Calculated properties

ωB97M-V/C-PCM//B3LYP-D4 gives the reaction S(O)$_{2}$(OH)(OOH) + SiH(OH)$_{2}$(GeH$_{3}$) → H$_{2}$SO$_{4}$ + SiH(OH)$_{2}$(OGeH$_{3}$) in aqueous solution (undissociated molecules at 1 mol/L in pure water, no explicit solvent) (remark: checked against only a few measurements) a Δ$_{r}$G(25 °C) of -493.6 kJ mol⁻¹.

optB88-vdW//rev-vdW-DF2 predicts that SiH$_{3}$N(CH$_{3}$)$_{2}$ adsorbed on the Si-terminated TaSi$_{2}$(10$\bar{1}$2) surface precovered with 11.8 Si atoms/nm² (1.53 nm² cell) (remark: the same calculation in rev-vdW-DF2 missed its lab check on clean surfaces; an adsorbed state may be short-lived; it binds differently on the clean surface) has a change in adsorption energy relative to the clean surface (positive = weaker binding) of 0.38 eV.